Calculated properties

r²SCAN+rVV10 + spin-orbit coupling predicts that Be-for-Sn substitution in a freestanding 1T-phase SnS2 monolayer (remark: such values missed their lab check) has a transition level above valence band (0/-2) of 1.85 eV, a transition level below conduction band (0/-2) of 0.11 eV and a transition level relative to the vacuum level (0/-2) of -5.26 eV.

HSE06 gives interstitial H in monoclinic HfO2 (P21/c) (net spin 1 μB at charge 0 and 0 μB at charge -1) (remark: one charge is never the lowest (negative U)) a transition level above valence band (0/-1) of 2.68 eV and a transition level below conduction band (0/-1) of 3.04 eV.